First-principles data

- Fe3GaP [Pm-3m, cubic]: PBE total magnetic moment per atom 1.21 Bohr magnetons per atom